{"formula": "HCl-adsorbed a-InGaZnO4 (7.7 HCl/nm², initially bare surface)", "case": "1.16 nm² cell", "xc": "r2SCAN+rVV10", "remark": "a rebuilt layer, which a real surface needn't reach; from a provisional projection; one patch of a glass that a learned potential made", "mean Cl-Zn ICOHP (added Cl bonded to 2 Zn) [eV]": -1.66, "mean Cl-Zn bond order ICOBI (added Cl bonded to 2 Zn)": 0.25}